| Compound | Symmetry | Functional | Incompressibility [GPa] |
|---|---|---|---|
| Hf2ZrC2N | P-3m1 | PBEsol | 253 |